DFT results

According to B2GP-PLYP-D3(BJ)//ωB97X-D3(BJ), the gas-phase DEA channel CuCl(N$_{2}$) + e⁻ → CuCl⁻ + N$_{2}$ (remark: not checked against measurements) has a 0 K thermochemical limit for the reaction of -0.16 eV.

At the B2GP-PLYP-D3(BJ)//ωB97X-D3(BJ) level, the gas-phase DI process e⁻ + IrO(OH) → 2e⁻ + IrO⁺ + OH (remark: not checked against measurements) shows a 0 K thermochemical limit for the reaction of 14.13 eV.

According to ωB97M-V//ωB97X-D3(BJ), the gas-phase dissociative ionization e⁻ + CH2FCHF → CHF=CHF + H⁺ + 2 e⁻ (parent molecule: 1,2-difluoroethyl radical) (remark: not checked against measurements) has a 0 K thermochemical limit for the reaction of 15.07 eV.

According to r²SCAN-D4//ωB97X-D3(BJ), the electron-induced dipolar dissociation of gaseous Co(O)H into H⁻ and CoO⁺ (remark: not checked against measurements) has a 0 K thermochemical limit for the reaction of 10.51 eV.

At the r²SCAN-D4//ωB97X-D3(BJ) level, the gas-phase dissociative ionization e⁻ + WCp2H → WCpH + Cp⁺ + 2 e⁻ (remark: not checked against measurements) shows a 0 K thermochemical limit for the reaction of 13.44 eV.

According to r²SCAN-D4//ωB97X-D3(BJ), the gas-phase dissociative ionization e⁻ + MoMe(CO) → MoMe + CO⁺ + 2 e⁻ (remark: not checked against measurements) has a 0 K thermochemical limit for the reaction of 14.94 eV.

According to CCSD(T)//ωB97X-D3(BJ), the gas-phase ion-pair formation e⁻ + RuMeCl → RuCl⁺ + CH3⁻ + e⁻ (remark: not checked against measurements; a ground state's spin is unsure) has a 0 K thermochemical limit for the reaction of 10.41 eV.

According to PBE0-D3(BJ)//ωB97X-D3(BJ), the gas-phase DEA channel Rh(C$_{2}$H$_{4}$)(CO) + e⁻ → Rh(C$_{2}$H$_{4}$)⁻ + CO (remark: not checked against measurements) has a 0 K thermochemical limit for the reaction of 1.41 eV.

At the CCSD(T)//ωB97X-D3(BJ) level, the gas-phase dissociative ionization e⁻ + SiH3(SMe) → SiH2(SMe)⁺ + H + 2 e⁻ (remark: not checked against measurements) shows a 0 K thermochemical limit for the reaction of 10.75 eV.

At the r²SCAN-D4//ωB97X-D3(BJ) level, the reaction ZrCl$_{3}$(NH$_{2}$)(g) + e⁻ → ZrCl$_{2}$(NH$_{2}$)(g) + Cl⁻(g) (remark: not checked against measurements) shows a 0 K thermochemical limit for the reaction of 1.41 eV.

According to B2GP-PLYP-D3(BJ)//ωB97X-D3(BJ), the gas-phase dissociative electron attachment e⁻ + Ru(C2Me2)(CO)3 → Ru(C2Me2)(CO)2⁻ + CO (C2Me2: 2-butyne) (remark: not checked against measurements) has a 0 K thermochemical limit for the reaction of 0.27 eV.

At the B2GP-PLYP-D3(BJ)//ωB97X-D3(BJ) level, the gas-phase ion-pair formation e⁻ + SiMe3F → SiMe3⁺ + F⁻ + e⁻ (remark: not checked against measurements) shows a 0 K thermochemical limit for the reaction of 9.63 eV.